Crystal & Space group & Method & ΔH_f [eV per atom] & lab value \\
\hline
silver indium telluride & I4̄2d & r²SCAN & -0.38 & formation enthalpy -123 kJ/mol \\